Task: estimate the PBEsol on HSE06 geometries result for C on Si's site next to P on Si's site in beta-Si3N4 (P63/m) (charge 0, spin 1/2, about C1 symmetry).
Answer: net spin magnetization summed over all C sites 0.57 electrons, net spin magnetization summed over all N sites 0.25 electrons, net spin magnetization summed over all P sites 0.01 electrons and net spin magnetization summed over all Si sites 0.17 electrons

Task: estimate the r2SCAN on HSE06 geometries result for Si-site Cu in 4H-silicon carbide (P6_3mc, #186) (4H phase, S = 1/2 center at the Si h site, net charge -2 e, local symmetry close to Cs).
Answer: net spin magnetization summed over all C sites 0.56 electrons, net spin magnetization summed over all Cu sites 0.39 electrons and net spin magnetization summed over all Si sites 0.05 electrons

Task: estimate the r2SCAN on HSE06 geometries result for O-site C paired with O-site C in α-quartz silicon dioxide (spin-1/2 center with charge -1 and roughly C1 symmetry).
Answer: net spin magnetization summed over all C sites 0.74 electrons, net spin magnetization summed over all O sites 0.12 electrons and net spin magnetization summed over all Si sites 0.13 electrons

Q: What does DD-PBE0 on HSE06 geometries give for O-site C in ordered Hf0.5Zr0.5O2 (Pc, #7) (polar orthorhombic phase, alternating Hf/Zr (001) layers, charge state -1, S = 1/2, O site coordinated by 2 Hf and 2 Zr (average distance 2.19 Å), approximately C1 symmetry) (remark: this charge is never the stable one)?
A: The net spin magnetization summed over all C sites is 0.66 electrons, the net spin magnetization summed over all Hf sites is 0.05 electrons, the net spin magnetization summed over all O sites is 0.20 electrons and the net spin magnetization summed over all Zr sites is 0.09 electrons.

Task: estimate the r2SCAN on HSE06 geometries result for Mg on C's site in C (Fd-3m) (charge 0, spin 1, about C3v symmetry).
Answer: net spin magnetization summed over all C sites 1.88 electrons and net spin magnetization summed over all Mg sites 0.12 electrons

Q: What does HSE06 hybrid DFT give for O-site C in hexagonal lanthanum(III) oxide (P-3m1, #164) (q = -1, S = 1/2, O site (6 × La, mean distance 2.73 Å), ~D3d)?
A: The net spin magnetization summed over all C sites is 0.80 electrons, the net spin magnetization summed over all La sites is 0.12 electrons and the net spin magnetization summed over all O sites is 0.08 electrons.

Q: What does HSE06 hybrid DFT give for O-site C in monoclinic gallia (+3 charge state, spin-1/2, at the O site with 3 Ga neighbors at an average distance of 1.91 Å, near-C1 symmetry) (remark: this charge is never the stable one)?
A: The net spin magnetization summed over all C sites is 0.65 electrons, the net spin magnetization summed over all Ga sites is 0.09 electrons and the net spin magnetization summed over all O sites is 0.26 electrons.

Q: What does HSE06 hybrid DFT give for a C-vacancy complex in silicon (Si) (q = -1, S = 1/2, approximate Cs symmetry)?
A: The net spin magnetization summed over all C sites is 0.02 electrons and the net spin magnetization summed over all Si sites is 0.98 electrons.